DFT results

- chlorinated monoclinic HfO$_2$ ($\bar{1}$11) slab, with terminal Cl at 2.3 per nm² and bridging Cl at 6.9 per nm², etch step *HfCl2 + HCl(g) → *HfCl2-Cl + H (on 1 O) (HCl splitting its H-Cl bond), at a site where one Hf atom starts bonded to O at 1.98, O at 2.03, O at 2.06, O at 2.17, O at 2.31, Cl at 2.42, Cl at 2.73 Å, 1.31 nm² cell: RPBE//r2SCAN+rVV10 (remark: not checked against measurements; includes the strain of a crowded layer) pre-reaction adsorption energy, negative for a bound state 0.04 eV, energy of reaction, separated reactants to product 2.89 eV
- clean Mo(110) surface after uptake of 14.3 H atoms/nm², A = 0.84 nm² per surface cell: r2SCAN+rVV10 (remark: from a provisional projection) ⟨ICOHP⟩ of intact Mo–Mo back bonds, before modification, surface Mo sites taking up 3 added H -2.27 eV, back-bond strength as mean ICOHP after modification, intact Mo–Mo bonds of surface Mo bonded to 3 added H -2.01 eV
- TiN(111) covered by a complete O layer continuing the N sublattice, with H on one third of the O atoms, reaction pyridine → C5H4N* + H* (by C-H scission), surface cell area 0.93 nm², p = 10 Pa: transition-state theory on optB88-vdW//r2SCAN+rVV10 (remark: r2SCAN+rVV10 missed its lab check on sticking probabilities; from a constrained structure, not a true saddle; with estimated vibrations) log10 of the site-normalized net reaction rate in s⁻¹ at 150 °C, with competing channels neglected -34.0, log10 of the site-normalized net reaction rate in s⁻¹ at 250 °C, with competing channels neglected -27.5, log10 of the site-normalized net reaction rate in s⁻¹ at 350 °C, with competing channels neglected -23.1, log10 of the site-normalized net reaction rate in s⁻¹ at 450 °C, with competing channels neglected -20.3
- Ga$_2$O$_3$ (amorphous), O atom (bonded to 3 Ga; 2.68 Å from the defect) at an O vacancy (charge +2; the missing O was bonded to 3 Ga; nearest metals Ga at 2.4 Å, Ga at 2.5 Å, Ga at 2.6 Å, Ga at 3.5 Å and Ga at 3.5 Å): r2SCAN (remark: such values missed their lab check; a learned potential made the glass; includes a lasting rearrangement of the glass; the sign means little, as η is near 1) NQCC C_Q for ¹⁷O -5.63 MHz, EFG asymmetry parameter η 0.95
- the reaction Ru(CH2CHCH2)* → Ru(CH2CHCH)* + H* on Ru(0001): optB88-vdW//rev-vdW-DF2 (remark: the same calculation in rev-vdW-DF2 missed its lab check) activation energy from the adsorbed reactant 0.57 eV
- single Zn atom on freestanding 1H-phase WS$_2$ monolayer with both S atoms removed from each of two neighbouring columns, saddle-point geometry for through-sheet diffusion: r2SCAN+rVV10 magnitude of z relative to the sheet midplane 0.00 Å, Bader effective charge of Zn, positive for electron loss 0.21 e, local magnetic moment on the Zn atom from Hirshfeld partitioning 0.00 Bohr magnetons, total spin moment of the cell 0 Bohr magnetons, shortest Zn-W distance 2.33 Å, deformation energy of the sheet 1.96 eV
- one Ga atom on free-standing monolayer 1H-NbS2 with one S vacancy in the upper face: RPBE on rev-vdW-DF2 geometries (remark: the same calculation in r2SCAN+rVV10 missed its lab check; a site away from the opening is lower) E$_{bind}$ at the most favourable binding site, free-atom reference, positive when bound 2.53 eV, lowest-energy-site energy with respect to an adatom on the pristine monolayer 0.32 eV
- COOH on Cu(111): rev-vdW-DF2 (remark: this method missed its lab check) formation energy E$_f$ with respect to gaseous H$_2$O, CH$_4$ and H$_2$ 2.14 eV